DFT results

Calculations on Mn2AlSi in P4/mmm, tetragonal with GGA-PBEsol yield a lattice constant a of 2.878 Å, a lattice constant c of 5.565 Å, a density of 5.942 g/cm³ and a mean distance to the nearest neighbour of 2.432 Å. Calculations on NaLaHf2O6 in R3, rhombohedral with r²SCAN yield an elastic constant C33 of 200.4 GPa, an elastic constant C44 of 53.26 GPa, a Poisson's ratio (Hill average) of 0.307, a longitudinal speed of sound in a polycrystal of 5.621 km/s, a transverse speed of sound in a polycrystal of 2.965 km/s and an elastic Debye temperature of 416.5 K. With PET-OMat-S (machine-learned potential), we obtain for Ag7Al in Fm-3m, cubic a longitudinal speed of sound in a polycrystal of 3.661 km/s, a transverse speed of sound in a polycrystal of 1.646 km/s and an elastic Debye temperature of 213.0 K. Calculations on Li2ZnSiTe4 in I-42m, tetragonal with BLYP+D3(BJ)-ATM yield a lowest optical phonon at the zone centre (negative if imaginary) of 47.71 cm⁻¹. With HSE, we obtain for FeGa2Te4 in P-42m, tetragonal (-3.6% uniaxial strain along [001]) (remark: not the ground state) a calculated band gap of 0.82 eV. Calculations on PdNi2Al in P4/mmm, tetragonal (at 5 GPa) with v2-sregTM yield a magnetic moment of 0.19 μB per atom. Calculations on SnPtO4 in P2/m, monoclinic with PET-OMAD-S (machine-learned potential) yield a bulk modulus of 205 GPa. With BEEF-vdW, we obtain for HfNb2Ni6Ga3 in Immm, orthorhombic (remark: doubtful: the cell and its end members may not have kept one structure) an energy of mixing from NbNi2Ga and HfNi2Ga in the Fm-3m structure of -3.794 meV/atom. Calculations on In2Ga3AlN6 in P3m1 with r²SCAN yield a hole mass (harmonic mean over directions) of 0.567 m_e. With r2SCAN+D3(BJ), we obtain for ZnAsS3 in C2/m (+0.5% biaxial strain in the (001) plane) an energy relative to the unstrained cell of 0.493 meV/atom and a mean in-plane stress, positive in tension of 0.756 GPa. With LDA (VWN), we obtain for 3R-MoS2 in R3m a calculated band gap of 0.85 eV. Calculations on CrTiCoSi in F-43m, cubic (on the lattice of CrMnCoSi) with r2SCAN-L yield a magnetic moment of 0.25 μB per atom. Calculations on Zn3Si2GeP6 in C2 with r2SCAN+SOC yield an electron effective mass of 0.22 electron masses. Calculations on Ta2Si in I4/mcm, tetragonal (+3% biaxial strain in the (001) plane) with vdW-DF3-opt2 yield a lowest optical phonon at the zone centre (negative if imaginary) of 102.7 cm⁻¹. Calculations on WSe3 in Im-3, cubic (-1% biaxial strain in the (001) plane) with MACE-MPA-0 (machine-learned potential) yield a lowest optical phonon at the zone centre (negative if imaginary) of 43.52 cm⁻¹. With BEEF-vdW, we obtain for BaAu3Ga2 in P6/mmm, hexagonal (on the lattice of BaPd3Ga2) a density of states within about 0.2 eV of the Fermi level of 0.486 states/eV per atom. Calculations on CsCuCdSe2 in Cmme, orthorhombic with r²SCAN yield a volume of 30.0 Å³ per atom. Calculations on SnGe in P6_3mc, hexagonal with GGA-PBEsol (remark: metallic, and in good metals electrons carry most of the heat; the lattice part leaves out scattering by electrons, so may be too high) yield a lowest optical phonon at the zone centre (negative if imaginary) of 34.34 cm⁻¹, a mean lattice thermal conductivity at 300 K of 24.77 W/(m K), a lattice thermal conductivity across the c axis at 300 K of 24.97 W/(m K), a lattice thermal conductivity along the c axis at 300 K of 24.39 W/(m K) and a mean lattice thermal conductivity at 300 K with a single isotope of each element of 26.64 W/(m K). Calculations on Fe2P2O7 in C2/m, monoclinic with GGA-PBEsol yield a formation energy of -1.78 eV per atom. Calculations on CsTlBa2Br6 in R3 with GGA-PBEsol yield an electron effective mass of 1.19 electron masses. Calculations on Ba2Zn2O2SeTe in P3m1, trigonal with GGA-PBEsol (remark: doubtful) yield a mean electronic relative permittivity of 5.974 and a long-wavelength refractive index (mean over directions) of 2.444. With GGA-PBEsol, we obtain for Ir2AgZn4 in Cmmm, orthorhombic a bulk modulus of 164 GPa. Calculations on Ga2Al2TeS3Se2 in P1, triclinic with MACE-MPA-0 (machine-learned potential) yield a volume of 25.8 Å³ per atom. Calculations on OsOBr2 in Immm, orthorhombic (on the lattice of OsOCl2) with HSE06+D3(BJ) (remark: without LO-TO splitting) yield a highest zone-center phonon of 908 cm⁻¹. With GFN1-xTB (tight binding), we obtain for InAl2As2P in Cm a volume of 23.0 Å³ per atom. Calculations on LiAg3ZrSe4 in P-43m with GGA-PBEsol yield a static dielectric constant of 9.4. Calculations on VRuSi in P6_3/mmc, hexagonal with r²SCAN yield a formation energy of -0.53 eV per atom. Calculations on KClF2 in R-3m, rhombohedral with r2SCAN+D4 (remark: without LO-TO splitting) yield a highest zone-center phonon of 463 cm⁻¹. With r²SCAN, we obtain for Tl2HgSiSe4 in I-42m (+3% biaxial strain in the (100) plane) a calculated smallest direct gap of 1.371 eV. With PBEsol+D4, we obtain for RbCl2 in I4/mmm, tetragonal a lowest optical phonon at the zone centre (negative if imaginary) of 24.44 cm⁻¹, a mean electronic relative permittivity of 3.277, a long-wavelength refractive index (mean over directions) of 1.810 and a birefringence (extraordinary less ordinary index) of 0.766. Calculations on ScAlN2 in R3m with r²SCAN yield a volume of 12.4 Å³ per atom. With HSE, we obtain for SnGe3Si2N8 in R-3m, rhombohedral a calculated band gap of 2.59 eV.